Q: What does PET-OMAD-S (machine-learned potential) give for trigonal GeSi11 in P31m (remark: without LO-TO splitting)?
A: The highest Γ-point phonon frequency is 496 cm-1.

Task: estimate the PBEsol result for Rh2CuAl4 in I4/mmm (remark: without LO-TO splitting).
Answer: highest Γ-point phonon frequency 369 cm-1

Q: What does PBEsol give for tetragonal Ag4Cu4Co in I4/mmm (remark: not the ground state; without LO-TO splitting)?
A: The highest Γ-point phonon frequency is 218 cm-1.

Q: What does r2SCAN give for MnCoPt2Ni2 in P2/m (remark: without LO-TO splitting)?
A: The highest Γ-point phonon frequency is 285 cm-1.

Task: estimate the PET-OMAD-S (machine-learned potential) result for monoclinic PbCu2SeS2 in Cc (remark: without LO-TO splitting).
Answer: highest Γ-point phonon frequency 301 cm-1

Q: What does PET-OMat-S+D3(BJ) (machine-learned potential) give for rhombohedral AgK5As2 in R-3m (remark: without LO-TO splitting)?
A: The highest Γ-point phonon frequency is 208 cm-1.

Q: What does r²SCAN+rVV10 give for HfNbSnS6 in R3 (remark: without LO-TO splitting)?
A: The highest Γ-point phonon frequency is 345 cm-1.

Task: estimate the PET-OMat-S (machine-learned potential) result for Pd5Al in Cmmm (remark: without LO-TO splitting).
Answer: highest Γ-point phonon frequency 233 cm-1

Task: estimate the PET-OMat-S (machine-learned potential) result for tetragonal Co4NbGe5 in P4/mmm (remark: without LO-TO splitting).
Answer: highest Γ-point phonon frequency 233 cm-1

Task: estimate the PET-OMat-S (machine-learned potential) result for ZrCu4Zn in F-43m (remark: without LO-TO splitting).
Answer: highest Γ-point phonon frequency 335 cm-1

Q: What does PBEsol give for orthorhombic ordered Mg0.75Zn0.25O in Pmmm (ε_biax = +2% in the (100) plane) (remark: without LO-TO splitting)?
A: The highest Γ-point phonon frequency is 554 cm-1.

Q: What does rVV10 give for triclinic C4H10Br2CuN10 in P-1 (at 8 gigapascals) (remark: without LO-TO splitting)?
A: The highest Γ-point phonon frequency is 3301 cm-1.

Q: What does MACE-MPA-0 (machine-learned potential) give for Pb2ZnWO6 in I4/m (remark: without LO-TO splitting)?
A: The highest Γ-point phonon frequency is 776 cm-1.

Task: estimate the PET-OMAD-S (machine-learned potential) result for cubic Ni2Lu2O7 in Fd-3m (remark: without LO-TO splitting).
Answer: highest Γ-point phonon frequency 628 cm-1

Q: What does rVV10 give for monoclinic C2H12F6N6Ti in C2/m (remark: without LO-TO splitting)?
A: The highest Γ-point phonon frequency is 3450 cm-1.

Task: estimate the SevenNet-0+D3(BJ) (machine-learned potential) result for orthorhombic Be2Hg2MgTe5 in Imm2 (remark: without LO-TO splitting).
Answer: highest Γ-point phonon frequency 449 cm-1